{"formula": "amorphous indium gallium zinc oxide (In:Ga:Zn = 3:1:1 in atomic ratio) with interstitial hydrogen", "case": "168-atom sample no. 8", "xc": "r²SCAN + transition-state theory", "remark": "a learned potential made the glass; the activation energy is too high, to judge by measurements", "base-10 logarithm of the diffusivity prefactor D0 in cm²/s in the +1 charge state, 100–400 °C": -0.3}
{"formula": "V_O in a-In-Ga-O (In:Ga = 3:1)", "case": "180-atom sample no. 6", "xc": "HISS + transition-state theory with r²SCAN prefactors", "remark": "a learned potential made the glass; not checked against measurements; corrected for the glass's own relaxation", "base-10 logarithm of the diffusivity prefactor D0 in cm²/s in the +2 charge state, 100–400 °C": -1.5}
{"formula": "interstitial H in amorphous In-Ga-Zn oxide (In:Ga:Zn = 2:1:1)", "case": "171-atom sample no. 7", "xc": "DD-PBE0 + transition-state theory with r²SCAN prefactors", "remark": "a learned potential made the glass; the activation energy is too high, to judge by measurements", "base-10 logarithm of the diffusivity prefactor D0 in cm²/s in the +1 charge state, 100–400 °C": -1.1}
{"formula": "H interstitial in amorphous Ga-Zn-O (Ga:Zn = 1:2)", "case": "156-atom sample no. 1", "xc": "HSE06 (relaxed in HSE06) + transition-state theory with r²SCAN prefactors", "remark": "a learned potential made the glass; the activation energy is too high, to judge by measurements", "base-10 logarithm of the diffusivity prefactor D0 in cm²/s in the +1 charge state, 100–400 °C": -1.7}
{"formula": "amorphous indium gallium zinc oxide (In:Ga:Zn = 5:1:3 in atomic ratio) with interstitial hydrogen", "case": "168-atom sample no. 5", "xc": "HSE06 + transition-state theory with r²SCAN prefactors", "remark": "a learned potential made the glass; the activation energy is too high, to judge by measurements", "base-10 logarithm of the diffusivity prefactor D0 in cm²/s in the +1 charge state, 100–400 °C": 0.0}
{"formula": "amorphous indium gallium zinc oxide (In:Ga:Zn = 5:1:6 in atomic ratio) with interstitial hydrogen", "case": "162-atom sample no. 1", "xc": "HISS + transition-state theory with r²SCAN prefactors", "remark": "a learned potential made the glass; the activation energy is too high, to judge by measurements", "base-10 logarithm of the diffusivity prefactor D0 in cm²/s in the +1 charge state, 100–400 °C": -1.1}
{"formula": "oxygen vacancy (V_O) in amorphous indium gallium zinc oxide with In:Ga:Zn = 1:2:1", "case": "171-atom sample no. 8", "xc": "HSE06 (relaxed in HSE06) + transition-state theory with r²SCAN prefactors", "remark": "a learned potential made the glass; not checked against measurements; corrected for the glass's own relaxation", "base-10 logarithm of the diffusivity prefactor D0 in cm²/s in the +2 charge state, 100–400 °C": -1.4}
{"formula": "H interstitial in amorphous In-Zn-O (In:Zn = 1:1)", "case": "162-atom sample no. 5", "xc": "r²SCAN + transition-state theory", "remark": "a learned potential made the glass; the activation energy is too high, to judge by measurements", "base-10 logarithm of the diffusivity prefactor D0 in cm²/s in the +1 charge state, 100–400 °C": -0.8}